Compound  Space group  Case  Theory  Remark  Summed spin population Σρ(Al) [electrons]  Summed spin population Σρ(C) [electrons]  Summed spin population Σρ(O) [electrons]  Summed spin population Σρ(Zn) [electrons]
α-Al2O3  R-3c  C on Al's site next to Zn on Al's site, charge +3, spin 3/2, about C3 symmetry  DD-PBE0 on HSE06 geometries  a state with opposed spins is lower; the ground state is unsure  -0.05  0.00  3.04  0.00